Calculated properties

* InGaN2 [P-4m2], +1% biaxial strain in the (001) plane: PBE+D4 min. optical phonon freq. at Γ (imag. as negative) 146.6 cm^-1
* In3TeSeS [#8], -1% biaxial strain in the (100) plane: PBE+D3(BJ) mean atomic volume 30.2 Å³ per atom
* LiCd5O3F5 [#160]: DFT-PBEsol (remark: doubtful) hole conductivity effective mass (directional harmonic mean) 1.756 m_0
* AgIn [#123], +0.5% biaxial strain in the (100) plane: DFT-PBE DOS near E_F (about ±0.2 eV) 0.330 states/eV per atom, average electron speed at the Fermi level 11.87 10⁵ m/s, strain energy per atom 0.041 meV/atom, mean biaxial stress (tension positive) 0.018 GPa
* Cu2Zn3O5 [Imm2]: DFT-PBE enthalpy of formation -0.96 eV per atom
* NbWMo2 [#10], -2% biaxial strain in the (001) plane: WC theoretical energy gap 0.00 eV
* Ga3NO3 [#166], +1% uniaxial strain along [11-20]: GFN1-xTB (tight binding) mean atomic volume 11.4 Å³ per atom
* SnSiO4 [C2221], +2.4% uniaxial strain along [100], other dimensions held: DFT (r2SCAN) theoretical energy gap 3.52 eV
* Ga6As3PSb2 [P1]: WC theoretical energy gap 0.22 eV
* La3Sn [Pm-3m]: DFT-PBEsol Poisson's ratio (Voigt–Reuss–Hill average) 0.263, longitudinal wave velocity of the polycrystalline aggregate 3.399 km s⁻¹, polycrystalline shear wave velocity 1.927 km s⁻¹, θ_D from elastic constants 204.7 K
* ordered Sn0.25Si0.75C [#160]: SevenNet-0 (machine-learned potential) mean atomic volume 12.6 Å³ per atom
* L10 TiGa: DFT-PBEsol mean atomic volume 15.1 Å³ per atom